Computed values

Within HSE06 on r2SCAN geometries, an O atom (bonded to 1 In, 1 Ga and 2 Zn at 1.91 to 2.23 Å) in low-density a-InGaZnO4 model with ρ = 5.53 g·cm⁻³ (sample 4, generated by quenching, no defect introduced) (remark: such values missed their lab check; a learned potential made the glass) is found to have a ¹⁷O quadrupole coupling constant (C_Q) of 1.81 MHz.

an O vacancy near the interface of amorphous Al2O3 on β-Ga2O3(-201) (0.7 Å into the amorphous Al2O3 from interface 2, at a site bonded to 2 Al + 2 Ga, Fermi level at the VBM of β-Ga2O3, against O2 molecules) was studied in r2SCAN (remark: one site in one model; not checked against measurements), where its formation energy, charge state +1 equals 2.88 eV and its formation energy, charge state 0 equals 5.71 eV.

Within transition-state theory on r2SCAN+rVV10, a single Cu adatom on one layer of pseudomorphic Pd on Mo(110) (remark: not checked against measurements; the added element's arrangement is assumed) is found to have a hopping rate per path in the easiest direction at 25 °C of 9.5e+06 s⁻¹, a hopping rate per path in the easiest direction at 100 °C of 1.1e+08 s⁻¹, a hopping rate per path in the easiest direction at 250 °C of 2e+09 s⁻¹ and a hopping rate per path in the easiest direction at 400 °C of 9.5e+09 s⁻¹.

Within HSE06, vacant O site near the boundary between non-crystalline HfO2 and non-crystalline In2O3 (within a-In2O3, 6.5 Å beyond interface 1, first shell of 4 In) (remark: one site in one model; one charge is only metastable; the glass itself may hold the carrier; a charge may be bound only by the small cell; a lower structure may be missing; this method missed its lab check) is found to have a vertical CTL (+1 → +2) referenced to the VBM of a-In2O3 of 2.06 eV, a reorganization energy in the final charge state, q = +1 → +2 of 0.46 eV and a ΔQ (+2/+1) of 4.3 amu^½ Å.